With HSE06-D3//r²SCAN+rVV10, we obtain for HfCp(NMe2)3 adsorbed on Si0.5Ge0.5(100)-(2×1), with one Cl on each dimer atom (coverage 0.82 per nm², intact) (remark: not checked against measurements; the gap nearly closes, so it's sensitive to the cell and method; one random arrangement of the alloy) an adsorption energy (negative if bound) of -0.66 eV.